{"formula": "Hf2ON2", "sg": "P1", "xc": "r2SCAN", "calculated minimum direct band gap with spin-orbit coupling [eV]": 2.53}
{"formula": "Na2CaCdSb2", "sg": "Pmc2_1", "xc": "r2SCAN+rVV10", "calculated minimum direct band gap with spin-orbit coupling [eV]": 0.66}
{"formula": "K3AcAs2S8", "sg": "C2/c", "xc": "r2SCAN+rVV10", "calculated minimum direct band gap with spin-orbit coupling [eV]": 2.13}
{"formula": "SrThS3", "sg": "Pnma", "xc": "r2SCAN+rVV10", "calculated minimum direct band gap with spin-orbit coupling [eV]": 2.34}
{"formula": "Na2SbF5", "sg": "P212121", "xc": "r2SCAN", "calculated minimum direct band gap with spin-orbit coupling [eV]": 5.38}
{"formula": "HfGeTe3", "sg": "Pnma", "xc": "r2SCAN+rVV10", "calculated minimum direct band gap with spin-orbit coupling [eV]": 0.13}
{"formula": "Cs6PbS4", "sg": "P6_3mc", "xc": "r2SCAN+rVV10", "calculated minimum direct band gap with spin-orbit coupling [eV]": 1.88}
{"formula": "TlYBr4", "sg": "C2/m", "xc": "r2SCAN+rVV10", "calculated minimum direct band gap with spin-orbit coupling [eV]": 3.01}
{"formula": "TlPtF6", "sg": "R-3", "xc": "r2SCAN", "calculated minimum direct band gap with spin-orbit coupling [eV]": 1.41}
{"formula": "C14H14Cl2HgN2O", "sg": "P-1", "xc": "r2SCAN+rVV10", "calculated minimum direct band gap with spin-orbit coupling [eV]": 2.20}
{"formula": "AuTeCl", "sg": "P2_1/c", "xc": "r2SCAN+rVV10", "calculated minimum direct band gap with spin-orbit coupling [eV]": 1.16}
{"formula": "cesium thorate (Cs2ThO3)", "sg": "C2/m", "xc": "r2SCAN", "calculated minimum direct band gap with spin-orbit coupling [eV]": 3.38}